ordered Mg0.5Zn0.5Te(010) surface (Pna2_1, no. 33), 4.4-Å-thick slab by PET-OMat-S+D3(BJ) (machine-learned potential) → surface energy per unit area 0.39 J m⁻²
SnNi2Pu2(100) surface (P4/mbm, no. 127), 7.0-Å-thick slab by optPBE-vdW (remark: not the ground state; doubtful: it includes the strain energy of another functional's geometry) → surface energy per unit area 1.37 J m⁻²
AlMn(110) surface (Pm-3m, no. 221), 18.5-Å-thick slab by LDA (VWN) (remark: doubtful: it includes the strain energy of another functional's geometry) → surface energy per unit area 2.30 J m⁻²
Ga2Fe3(10-11) surface (R-3m, no. 166), 13.5-Å-thick slab by r2SCAN meta-GGA (remark: doubtful: it includes the strain energy of another functional's geometry) → surface energy per unit area 1.58 J m⁻²
ZnAg2La6(10-10) surface (P-3m1, no. 164), 14.1-Å-thick slab by DFT (PBEsol) → surface energy per unit area 0.86 J m⁻²
W6Ta(100) surface (I4/mmm, no. 139), 7.9-Å-thick slab by HSE03 (remark: doubtful: it includes the strain energy of another functional's geometry) → surface energy per unit area 4.42 J m⁻²
IrCa2Sr(001) surface (Cmcm, no. 63), 18.4-Å-thick slab by DFT-LDA (remark: doubtful: it includes the strain energy of another functional's geometry) → surface energy per unit area 0.58 J m⁻²
B4PAsSb2(11-20) surface (R3m, no. 160), 7.0-Å-thick slab by PET-MAD-S 1.6 (machine-learned potential) → surface energy per unit area 1.32 J m⁻²
W2Sc2C3(110) surface (C2/m, no. 12), 9.1-Å-thick slab by r2SCAN+SOC (remark: doubtful: it includes the strain energy of another functional's geometry) → surface energy per unit area 2.57 J m⁻²
Mo8W2Nb(100) surface (C2/m, no. 12), 5.6-Å-thick slab by HSE06 hybrid DFT (remark: doubtful: it includes the strain energy of another functional's geometry) → surface energy per unit area 3.99 J m⁻²
ceria (CeO2), (111) slab, 12.5-Å-thick slab by DFT (PBEsol) → surface energy per unit area 0.81 J m⁻²; vs experimental value: CeO2 (Fm-3m): mean surface energy = 0.86 J/m² (surface enthalpy, hydrated surface, averaged over facets, calorimetry on nanoparticles)
EuC2 (I4/mmm), (100) surface, 7.6 Å film by HSE06 hybrid DFT (remark: doubtful: it includes the strain energy of another functional's geometry) → surface energy per unit area 0.85 J m⁻²